Au (gold) in Im-3m, (111) surface, film 13.1 angstroms in thickness by EAM (force field) → surface energy 1.1 J/m2 [expt.: Au (fcc, Fm-3m): mean surface energy = 1.4 J/m²]
ReZrSi in P-62m, (10-10) surface, film 12.0 angstroms in thickness by SevenNet-0 (machine-learned potential) → surface energy 2.5 J/m2